Y2SSe2 in Immm, no. 71, (010)-oriented surface, 11.2 Å slab | LDA (VWN) (remark: doubtful: it includes the strain energy of another functional's geometry) | surface energy 0.52 J/m²
NiAs-type NiPo, manganese on the nickel site, substituted fraction x = 1/16 | DFT-r2SCAN | density of states within about 0.4 eV of the Fermi level 0.612 states/eV per atom | spin polarisation near the Fermi level -1.51 % | net spin moment of the cell 4.128 μB | largest spin moment on one atom 4.072 μB